Ba3SrO8 (barium strontium oxide) in Immm by r2SCAN+D3(BJ) -> hole mass (harmonic mean over directions) 2.849 m_e
Sc3Al2N5 in R-3m by PBEsol -> lowest optical phonon at the zone centre (negative if imaginary) 121.8 cm⁻¹
intermetallic WAg5 in R32 by MACE-MPA-0 (machine-learned potential) -> bulk modulus 114 GPa
Sb2B3P4As in R3m, same cell size and shape as Al2B3P4As by HSE06 -> density of states within about 0.2 eV of the Fermi level 0.172 states/eV per atom
Mg2Ba2SeS3 in Pmm2, +1% [001] uniaxial strain by r2SCAN -> longest distance from Mg to its first shell of neighbours 2.618 Å, mean transverse strain -0.237 %
Ga3Al2P4Sb in R3m by GFN1-xTB (tight binding) -> elastic constant C44 27.65 GPa, Poisson's ratio (Hill average) 0.325, Vickers hardness (empirical estimate) 3.989 GPa, longitudinal speed of sound in a polycrystal 5.277 km/s, transverse speed of sound in a polycrystal 2.688 km/s, elastic Debye temperature 314.8 K
LaNiAs (lanthanum nickel arsenide) in I4_1md, same cell size and shape as LaPtAs by rev-vdW-DF2 -> calculated band gap 0.0 eV
InLiNa2Br2Cl4 in P1 by r2SCAN -> formation energy -1.7 eV/atom
Co3WMo2V3Ti3 in Imm2 by rev-vdW-DF2 (remark: doubtful: it includes the strain energy of another functional's geometry) -> energy of mixing from TiVMoCo and TiVWCo in the F-43m structure 0.135 meV/atom
CdSnO3 (cadmium tin oxide) in Cmcm, same cell size and shape as SrSnO3 by r2SCAN (remark: without LO-TO splitting) -> highest zone-center phonon frequency 601 cm-1
TaNbC (tantalum niobium carbide) in P31m by HSE06 -> formation energy -0.7 eV/atom
SBr in Aea2, at 6 GPa by HSE06+D3 -> calculated smallest direct gap 2.966 eV